Crystal & Space group & Case & Functional & Remark & Result \\
\hline
gamma-LiAlO$_{2}$ & - & - & WC & - & theoretical bandgap energy 4.51 eV \\
HfSiC$_{2}$ & P3m1, No. 156 & - & LDA & without LO-TO splitting & highest-frequency Γ mode without LO–TO splitting 792 1/cm \\
(010) LaBa$_{2}$TaO$_{6}$ surface & C2/m, No. 12 & t$_{film}$ = 9.1 Å & PBEsol & - & average nearest-neighbor distance 2.146 Å; vertical distance between the film's topmost and bottommost nuclei 8.512 Å; shortest nearest-neighbor distance 1.876 Å \\
(001) Ta$_{2}$NbSi$_{6}$ surface & C222, No. 21 & t$_{film}$ = 6.6 Å & PBEsol & - & average nearest-neighbor distance 2.593 Å; vertical distance between the film's topmost and bottommost nuclei 4.514 Å; shortest nearest-neighbor distance 2.542 Å \\